Within GFN1-xTB (tight binding), Al2PAs in No. 160 (-0.5% uniaxial strain along [1-100]) is found to have an energy relative to the unstrained cell of 0.154 meV/atom and a uniaxial stress, positive in tension of -0.461 GPa.
Within DFT-PBEsol, intermetallic Cu3Sn in No. 194 (+3% uniaxial strain along [1-100], other dimensions held) (remark: doubtful: the k-mesh, or the interpolation on it, may be too coarse) is found to have an energy relative to the unstrained cell of 5.516 meV/atom.
Within DFT-r2SCAN, GeSi3 in No. 10 (-2.4% biaxial strain in the (100) plane, other dimensions held) is found to have an energy relative to the unstrained cell of 18.68 meV/atom and a mean in-plane stress, positive in tension of -6.311 GPa.
Within GFN1-xTB (tight binding), wurtzite GaAs in No. 186 (-2.25% uniaxial strain along [11-20], other dimensions held) is found to have an energy relative to the unstrained cell of 3.881 meV/atom and a uniaxial stress, positive in tension of -2.382 GPa.
Within DFT-PBE, KRbAl2Ge2O8 in No. 143 (+2% biaxial strain in the (0001) plane) is found to have an energy relative to the unstrained cell of 3.814 meV/atom and a mean in-plane stress, positive in tension of 1.978 GPa.
Within MACE-MPA-0 (machine-learned potential), CuZr in Cm (-2.4% biaxial strain in the (100) plane) is found to have an energy relative to the unstrained cell of 4.693 meV/atom and a mean in-plane stress, positive in tension of -1.891 GPa.
Within DFT-PBE, magnesium zinc oxide (MgZn2O3) in No. 44 (-1% uniaxial strain along [010]) is found to have an energy relative to the unstrained cell of 0.485 meV/atom and a uniaxial stress, positive in tension of -1.182 GPa.
rocksalt CsF in No. 225 (+3% biaxial strain in the (001) plane, other dimensions held) was studied in DFT-PBEsol, where its energy relative to the unstrained cell equals 7.846 meV/atom and its mean in-plane stress, positive in tension equals 1.488 GPa.